Computed values

InAlSb2 (Pmm2)
functional: PET-OMAD-S (machine-learned potential)
θ$_D$ from the mean sound velocity: 224.8 K

WMoPt2 (P4/mmm)
functional: PET-OMAD-S (machine-learned potential)
θ$_D$ from the mean sound velocity: 387.9 K

hexagonal Mg$_3$CdO$_4$ (magnesium cadmium oxide) (P-6m2)
functional: AM05
θ$_D$ from the mean sound velocity: 467.4 K

orthorhombic Ti$_3$HfC$_2$N$_2$ (Pmmm)
functional: PBEsol
θ$_D$ from the mean sound velocity: 781.5 K

rhombohedral Sr-Zn compound SrZn$_3$ (R-3m)
functional: PBEsol
θ$_D$ from the mean sound velocity: 252.3 K

orthorhombic W-Rh-Al compound WRh$_3$Al$_4$ (Pmmm)
functional: PBEsol
θ$_D$ from the mean sound velocity: 472.8 K

orthorhombic K$_2$PdS$_2$ (potassium palladium sulfide) (Cmc2$_1$)
functional: PET-OMAD-S (machine-learned potential)
θ$_D$ from the mean sound velocity: 237.1 K

rhombohedral ZrSi$_5$N$_8$ (R-3m)
functional: PBEsol
θ$_D$ from the mean sound velocity: 1007 K

Cd2Mg3S3Se2 (R3m)
functional: PBEsol
θ$_D$ from the mean sound velocity: 242.2 K

monoclinic HgNa$_2$GeSSe$_3$ (Cm)
functional: PET-OMat-S (machine-learned potential)
θ$_D$ from the mean sound velocity: 155.1 K

hexagonal AlYCO (P6$_3$mc)
functional: PBEsol
θ$_D$ from the mean sound velocity: 667.6 K

trigonal Mg$_2$Cd$_2$SSe$_3$ (P3m1)
functional: PBEsol
θ$_D$ from the mean sound velocity: 212.7 K